DFT results

amorphous InGaZnO4 of low density (5.24 g/cm³), In atom (bonded to 5 O at 2.11 to 2.18 Å), defect-free, quenched sample 8
functional: r²SCAN
remark: such values missed their lab check, which had only other elements; a learned potential made the glass
C_Q(¹¹⁵In): 253 MHz
asymmetry parameter of the nuclear quadrupole interaction: 0.48

non-crystalline In-Ga oxide of metal composition In:Ga = 3:1, In atom (bonded to 6 O at 2.07 to 2.59 Å), defect-free, quenched sample 1
functional: r2SCAN with semicore states
remark: such values missed their lab check, which had only other elements; a learned potential made the glass
C_Q(¹¹⁵In): 319 MHz

a-InGaZnO (In:Ga:Zn = 1:3:6), In atom (bonded to 5 O at 2.11 to 2.24 Å), defect-free, quenched sample 3
functional: r2SCAN with semicore states
remark: such values missed their lab check, which had only other elements; a learned potential made the glass; the sign means little, as η is near 1
C_Q(¹¹⁵In): -189 MHz

a-InGaZnO (In:Ga:Zn = 5:1:3), In atom (bonded to 5 O at 2.09 to 2.18 Å), defect-free, quenched sample 1
functional: r2SCAN with semicore states
remark: such values missed their lab check, which had only other elements; a learned potential made the glass
C_Q(¹¹⁵In): 327 MHz

a-InGaZnO (In:Ga:Zn = 1:4:1), In atom (bonded to 6 O; 2.50 Å from the defect) at interstitial H (charge +1; as a hydroxyl; nearest metals In at 2.5 Å, In at 2.7 Å, Ga at 3.0 Å, In at 3.2 Å and In at 3.3 Å)
functional: r²SCAN
remark: such values missed their lab check, which had only other elements; a learned potential made the glass
C_Q(¹¹⁵In): -124 MHz
asymmetry parameter of the nuclear quadrupole interaction: 0.56

a-InGaZnO (In:Ga:Zn = 2:2:1), In atom (bonded to 6 O; to 5 O without the defect; 3.00 Å from the defect) at interstitial H (charge -1; as a hydroxyl; nearest metals In at 2.6 Å, Ga at 2.7 Å, In at 2.8 Å, In at 2.9 Å and In at 2.9 Å)
functional: r²SCAN
remark: such values missed their lab check, which had only other elements; a learned potential made the glass; the structure isn't a minimum in HSE06; metals trap two of the electrons, and in HSE06 such forms are almost never as stable as charge +1; includes a lasting rearrangement of the glass
C_Q(¹¹⁵In): 188 MHz
asymmetry parameter of the nuclear quadrupole interaction: 0.73

amorphous In-Ga-Zn oxide (In:Ga:Zn = 4:2:3), In atom (neighbours O at 2.05, 2.07, 2.14, 2.17 and 2.32 Å; nearest metal Ga at 3.02 Å; 2.72 Å from the defect) at interstitial H (charge +1; as a hydroxyl; nearest metals Zn at 2.3 Å, Zn at 2.4 Å, In at 2.7 Å, In at 2.8 Å and Ga at 2.9 Å)
functional: HSE06 on r2SCAN geometries
remark: such values missed their lab check, which had only other elements; a learned potential made the glass; the structure isn't a minimum in HSE06; includes a lasting rearrangement of the glass
C_Q(¹¹⁵In): 199 MHz
asymmetry parameter of the nuclear quadrupole interaction: 0.67

non-crystalline In-Ga oxide of metal composition In:Ga = 1:1, In atom (neighbours O at 2.08, 2.14, 2.26, 2.33 and 2.41 Å; H at 1.78 Å; nearest metal Ga at 2.92 Å; 1.78 Å from the defect) at interstitial H (charge -1; as H on metal; nearest metals In at 1.8 Å, Ga at 2.1 Å, In at 2.3 Å, Ga at 3.3 Å and In at 3.4 Å)
functional: r²SCAN
remark: such values missed their lab check, which had only other elements; a learned potential made the glass; usually not the lowest form at this charge
C_Q(¹¹⁵In): 331 MHz
asymmetry parameter of the nuclear quadrupole interaction: 0.53